At the HSE level, CuPtRhTa (space group F-43m) shows an energy of formation of -0.5 eV/atom.
According to GGA-PBEsol, CdZn3SeTe3 (space group R3m) (at 2 GPa) has a volume of 27 Å³/atom.
At the HSE level, ZnPdRhAg (space group F-43m) shows a density of states within about 0.2 eV of the Fermi level of 0.497 states/eV per atom, a mean Fermi velocity of 3.141 10⁵ m/s, an elastic constant C11 of 149.3 GPa, an elastic constant C12 of 149.8 GPa and an elastic constant C44 of 72.92 GPa.
According to r²SCAN, AgCsPo (space group P4/nmm) (biaxially strained by +3% in the (001) plane, cell otherwise fixed) has a lowest optical phonon at the zone centre (negative if imaginary) of 23.13 cm⁻¹.
According to HSE, V2Nb2CN3 (space group Pm) has a density of states within about 0.2 eV of the Fermi level of 0.360 states/eV per atom.
At the PET-OMat-S (machine-learned potential) level, Y2TeSeH2 (space group P-6m2) shows a volume of 18 Å³/atom.
According to HSE, SnMgSe2 (space group P-3m1) (lattice fixed to that of MgGeSe2) has a calculated band gap of 0.4 eV.
According to GGA-PBEsol, Sc6TeSe12 (space group R-3) has a volume of 24 Å³/atom.
At the GGA-PBEsol level, ordered Cs0.5Li0.5H (space group R3m) shows a lowest optical phonon at the zone centre (negative if imaginary) of -124.5 cm⁻¹, a mean electronic relative permittivity of 4.179, a long-wavelength refractive index (mean over directions) of 2.044 and a birefringence (extraordinary less ordinary index) of 0.098.
According to LDA, B3AlP3As (space group Amm2) has a calculated band gap of 0.0 eV.
At the r²SCAN level, BaCaCdSb2 (space group Cmc21) shows a mean electron mass of 0.29 m_e.
At the GGA-PBEsol level, AlZn2Ba2 (space group Immm) (lattice fixed to that of Sr2Zn2Al) shows a lowest optical phonon at the zone centre (negative if imaginary) of 62.32 cm⁻¹.
At the MACE-MPA-0 (machine-learned potential) level, NiCoMg4O6 (space group C2/m) shows a shear modulus (Hill average) of 100.6 GPa, a Young's modulus (Hill average) of 252.0 GPa, a highest zone-centre vibration of the computed cell of 547.3 cm⁻¹, an energy of mixing from Mg2NiO3 and Mg2CoO3 in the P-3m1 structure of 5.933 meV/atom, a Poisson's ratio (Hill average) of 0.253 and a longitudinal speed of sound in a polycrystal of 8.312 km/s.
According to r²SCAN, Pb2Ge3 (space group R3m) (lattice fixed to that of Sn2Ge3) has a mean distance to the nearest neighbour of 2.549 Å and a mean distance from the Pb site to its 4 nearest neighbours of 2.675 Å.
At the r²SCAN level, ordered AlP0.5Sb0.5 (space group Pmc21) shows a calculated band gap of 1.2 eV.
According to MACE-MPA-0 (machine-learned potential), YPd6Sb (space group P4/mmm) has a bulk modulus of 142 GPa.
At the rSCAN level, NbZrGe2Sb2 (space group P4mm) shows an energy of formation of -0.5 eV/atom.
At the HSE level, CaPb2BrCl5 (space group Cm) shows a calculated band gap of 4.8 eV.
At the GGA-PBEsol level, LaSeO3F (space group P-1) ([001] axis strained uniaxially by -3%) (remark: without LO-TO splitting) shows a top optical phonon of 824 cm-1.
At the PET-OMat-S (machine-learned potential) level, Hg2MgSe2Te (space group Imm2) shows a shear modulus (Hill average) of 13.07 GPa, a Young's modulus (Hill average) of 35.19 GPa, a Poisson's ratio (Hill average) of 0.346, a longitudinal speed of sound in a polycrystal of 2.985 km/s, a transverse speed of sound in a polycrystal of 1.450 km/s and an elastic Debye temperature of 153.4 K.
According to r²SCAN, AlBP2 (space group Pmn21) ([100] axis strained uniaxially by +0.75%) has a volume of 16 Å³/atom.
At the GGA-PBEsol level, Cu2Mg2Ba3As4 (space group P-3m1) shows an energy of formation of -0.9 eV/atom.
According to PET-OMat-S (machine-learned potential), Zr4N (space group Pm-3m) has an energy of formation of -0.7 eV/atom.
According to MACE-MPA-0 (machine-learned potential), BiBaO2I (space group I4mm) has an elastic constant C11 of 96.01 GPa, an elastic constant C12 of 35.55 GPa, an elastic constant C13 of 33.91 GPa, an elastic constant C33 of 73.65 GPa and an elastic constant C44 of -27.32 GPa.
According to GGA-PBEsol, ordered Mg0.25Cd0.5Zn0.25Se (space group Pmm2) has an energy of formation of -0.7 eV/atom.
At the MACE-MPA-0 (machine-learned potential) level, W5Ta3N8 (space group C2/m) shows a volume of 10 Å³/atom.
At the LDA level, AlWSr2O6 (space group Fm-3m) shows a density of states within about 0.4 eV of the Fermi level of 0.384 states/eV per atom and a highest zone-centre vibration of the computed cell of 884.1 cm⁻¹.
At the RPA@r2SCAN level, anatase-type ZrO2 (space group I41/amd) shows an energy relative to the Pnma structure of -0.43 meV/atom.
According to r2SCAN+D4, Cs3SeO4H (space group P-43m) (remark: without LO-TO splitting) has a top optical phonon of 844 cm-1.
According to GGA-PBEsol, ordered Ge0.4Sn0.6 (space group Imma) has a volume of 30 Å³/atom.
At the r²SCAN level, NaYIn2I6 (space group R3) shows an energy of formation of -1.3 eV/atom.
At the GGA-PBEsol level, InFeZr2 (space group P4/mmm) shows a bulk modulus of 114 GPa.